With r²SCAN+rVV10, we obtain for one Ar atom in amorphous Nb2O5 (at one cell's lowest site, centred 2.89 Å from the nearest atom of the undisturbed glass, closest contact Ar to O 2.95 Å, at rest) (remark: a learned potential made the glass) a Bader charge of Ar of 0.00 e, a largest displacement of an atom of the glass of 0.07 Å and a strain energy of the glass of 0.02 eV.

With r²SCAN+rVV10, we obtain for one Ar atom in hydrogenated amorphous silicon carbon nitride (SiCN:H) with 21 at.% H (model composition Si₄₆N₃₂C₂₆H₂₈) (at the limiting constriction of one cell, ringed by 9 Si, 4 C and 5 N atoms, centre 1.34 Å from the nearest atom of the unperturbed matrix, nearest contact Ar–H at 2.05 Å, in the transition state) (remark: the glass is a bond-switching model) a Bader charge of Ar of -0.03 e, a largest displacement of an atom of the glass of 1.17 Å and a strain energy of the glass of 1.24 eV.

Calculations on one Ar atom in amorphous Al2SiO5 (at one cell's bottleneck, in a ring of 5 Al and 5 O atoms, centred 1.04 Å from the nearest atom of the undisturbed glass, closest contact Ar to O 2.46 Å, at the transition state) with r²SCAN+rVV10 (remark: a learned potential made the glass; bonds of the glass change) yield a Bader charge of Ar of -0.06 e, a largest displacement of an atom of the glass of 1.71 Å, a strain energy of the glass of 2.35 eV and a strain energy that stays once the gas is removed of 1.20 eV.

With r²SCAN+rVV10, we obtain for one Ar atom in amorphous SiO2 of ordinary density, built by bond switching (at one cell's bottleneck, in a ring of 8 Si and 8 O atoms, centred 2.03 Å from the nearest atom of the undisturbed glass, closest contact Ar to O 2.62 Å, at the transition state) (remark: the glass is a bond-switching model) a Bader charge of Ar of 0.00 e, a largest displacement of an atom of the glass of 0.60 Å and a strain energy of the glass of 0.66 eV.

Calculations on one Ar atom in hydrogenated amorphous silicon carbon nitride (SiCN:H) with 39 at.% H (model composition Si₃₆N₂₂C₂₈H₅₄) (guest stationary in the most stable position of one cell, its centre 2.94 Å from the nearest atom of the empty glass, nearest guest–host pair Ar–H at 2.95 Å) with r²SCAN+rVV10 (remark: the glass is a bond-switching model) yield a Bader charge of Ar of -0.01 e, a largest displacement of an atom of the glass of 0.03 Å and a strain energy of the glass of 0.00 eV.

With r²SCAN+rVV10, we obtain for one Ar atom in non-crystalline HfSiO₄ (TS at one cell's bottleneck, 3 Hf/2 Si/5 O ring, center 2.04 Å from nearest undisplaced glass atom, min. contact Ar–O 2.58 Å) (remark: a learned potential made the glass) a Bader charge of Ar of -0.01 e, a largest displacement of an atom of the glass of 0.60 Å and a strain energy of the glass of 0.88 eV.

With r²SCAN+rVV10, we obtain for one Ar atom in amorphous SiN:H containing 20 at.% hydrogen (modeled as Si₄₄N₆₂H₂₆) (bottleneck in one amorphous cell, ringed by 9 Si and 9 N atoms, centred 1.69 Å from the closest atom of the unperturbed matrix, shortest contact d(Ar–H) = 2.23 Å, at the TS) (remark: the glass is a bond-switching model) a Bader charge of Ar of -0.03 e, a largest displacement of an atom of the glass of 0.74 Å and a strain energy of the glass of 0.63 eV.

Calculations on one Ar atom in hybrid organosilica glass (SiCOH) with CH₂ substituted for one in four bridging oxygens (simulation cell Si₃₂C₁₆O₄₈H₃₂) (transition-state structure in one cell's limiting constriction, whose centre lies 1.65 Å from the nearest atom of the undistorted network, shortest contact 2.33 Å from guest Ar to host H) with r²SCAN+rVV10 (remark: the glass is a bond-switching model) yield a Bader charge of Ar of -0.01 e, a largest displacement of an atom of the glass of 0.87 Å and a strain energy of the glass of 0.23 eV.

Calculations on one Ar atom in Si₃₆O₇₅H₆ model of amorphous SiO₂ with a 1:6 OH-to-Si ratio (transition-state structure in one cell's limiting constriction, whose centre lies 0.73 Å from the nearest atom of the undistorted network, shortest contact 2.52 Å from guest Ar to host H) with r²SCAN+rVV10 (remark: the glass is a bond-switching model) yield a Bader charge of Ar of 0.00 e, a largest displacement of an atom of the glass of 2.49 Å and a strain energy of the glass of 0.88 eV.

With r²SCAN+rVV10, we obtain for one Ar atom in non-crystalline HfO₂ (guest stationary in the most stable position of one cell, its centre 2.24 Å from the nearest atom of the empty glass, nearest guest–host pair Ar–O at 2.58 Å) (remark: a learned potential made the glass) a Bader charge of Ar of -0.04 e, a largest displacement of an atom of the glass of 0.37 Å and a strain energy of the glass of 0.44 eV.

With r²SCAN+rVV10, we obtain for one Ar atom in non-crystalline Ta₂O₅ (guest stationary in the most stable position of one cell, its centre 2.82 Å from the nearest atom of the empty glass, nearest guest–host pair Ar–O at 2.92 Å) (remark: a learned potential made the glass) a Bader charge of Ar of 0.00 e, a largest displacement of an atom of the glass of 0.20 Å and a strain energy of the glass of 0.07 eV.

Calculations on one Ar atom in amorphous Al2O3 (at one cell's bottleneck, in a ring of 6 Al and 6 O atoms, centred 0.88 Å from the nearest atom of the undisturbed glass, closest contact Ar to Al 2.22 Å, at the transition state) with r²SCAN+rVV10 (remark: a learned potential made the glass; bonds of the glass change; a lower path may be missing) yield a Bader charge of Ar of -0.06 e, a largest displacement of an atom of the glass of 1.66 Å and a strain energy of the glass of 3.81 eV.

With r²SCAN (VASP), we obtain for an interstitial argon atom at an extrinsic-type stacking fault lying in the (111) plane of germanium in Fd-3m, No. 227 (net charge 0 e) a Bader charge of Ar (on the lowest site in or beside the fault) of -0.2 e, a shortest Ar-Ge distance (on the lowest site in or beside the fault) of 2.780 Å, a Bader charge of Ar (far from the fault) of -0.2 e, a shortest Ar-Ge distance (far from the fault) of 2.659 Å and a relaxation volume (far from the fault) of 29.8 Å³.

With r²SCAN+rVV10, we obtain for one Ar atom in SiOCN (amorphous, 11 at% H, model formula Si₄₀O₄₀N₁₈C₁₀H₁₄) (guest stationary in the most stable position of one cell, its centre 2.72 Å from the nearest atom of the empty glass, nearest guest–host pair Ar–H at 2.73 Å) (remark: the glass is a bond-switching model) a Bader charge of Ar of -0.01 e, a largest displacement of an atom of the glass of 0.97 Å and a strain energy of the glass of -0.01 eV.

With DFT (r2SCAN), we obtain for interstitial Ar (Arᵢ) diffusion in copper dialuminide in I4/mcm, No. 140 (highest-energy transition state of 3D migration, Ar with 4 Al and 2 Cu neighbors, host Al off-site) a Bader charge of Ar of -0.40 e and a Bader volume of Ar of 16.4 Å³.

Calculations on one Ar atom in non-crystalline silicon oxycarbide containing 9 atom % C but no H (simulation cell Si₄₂C₁₀O₆₄) (TS geometry at one supercell's bottleneck, ringed by 7 Si and 7 O atoms and centred 2.26 Å from the nearest atom of the empty host, with a closest Ar–O contact of 2.60 Å) with r²SCAN+rVV10 (remark: the glass is a bond-switching model) yield a Bader charge of Ar of -0.01 e, a largest displacement of an atom of the glass of 0.35 Å and a strain energy of the glass of 0.39 eV.

With r²SCAN (VASP), we obtain for interstitial Ar at the intrinsic stacking fault on (111) in Si in Fd-3m (charge 0) a Bader charge of Ar (on the lowest site in the fault) of -0.2 e, a shortest Ar-Si distance (on the lowest site in the fault) of 2.663 Å, a Bader charge of Ar (far from the fault) of -0.2 e, a shortest Ar-Si distance (far from the fault) of 2.544 Å and a relaxation volume (far from the fault) of 25.0 Å³.

Calculations on one Ar atom in non-crystalline TiO₂ (guest stationary in the most stable position of one cell, its centre 1.79 Å from the nearest atom of the empty glass, nearest guest–host pair Ar–O at 2.58 Å) with r²SCAN+rVV10 (remark: a learned potential made the glass; bonds of the glass change) yield a Bader charge of Ar of -0.01 e, a largest displacement of an atom of the glass of 1.06 Å and a strain energy of the glass of 0.54 eV.

Calculations on one Ar atom in porous OSG low-k dielectric (SiCOH) with Si:CH3 = 3:2 (represented by Si₂₇C₁₈O₄₅H₅₄) (transition-state structure in one cell's limiting constriction, whose centre lies 2.81 Å from the nearest atom of the undistorted network, shortest contact 2.88 Å from guest Ar to host H) with r²SCAN+rVV10 (remark: the glass is a bond-switching model; the top is approximate, as no saddle converged) yield a Bader charge of Ar of -0.01 e, a largest displacement of an atom of the glass of 0.14 Å and a strain energy of the glass of 0.00 eV.